Simulation summary

crystal, symmetry, case, observed, theory, calculated widest DOS gap near the Fermi level EF [eV], calculated HOMO-LUMO gap [eV]
monoclinic CdHg4ZnS6, "Cm, no. 8", -, -, TM, 0.252, 0.252
triclinic S4O15I2, "P1, no. 1", "selenium-on-iodine substitution (Se_{I}) (site 1 of 2), 25% Se substitution", -, optB88-vdW, 1.782, 0.643
triclinic copper antimony disulphide (CuSbS2), "P-1, no. 2", -, "CuSbS2 (Pnma): band gap = 1.5 eV (direct, p-type)", HSEsol, 1.860, 1.860
tetragonal BeAg2SiSe4, "I-4, no. 82", -, -, WC, 1.250, 1.250
Cd2Hg2SeTe3, Amm2, "Cl substituting for Te (site 2 of 2), 1 in 12", -, DFT-HSE06, 0.518, 0.000
tetragonal YCu2BiO2Se2, "P4mm, no. 99", "bromine-on-selenium substitution (Br_{Se}) (site 1 of 2), 1 in every 8 substituted", -, r²SCAN+D3(BJ), 0.947, 0.000
monoclinic YTlP2Se6, "P2_1, no. 4", -, -, DSH, 2.441, 2.441
monoclinic ZnHgSSe, "Cm, no. 8", "gold-on-zinc substitution (Au_{Zn}), 25% Au-doped, at a (10-10) biaxial strain of -3% (ordered structure's axes)", -, DFT-HSE06, 0.474, 0.000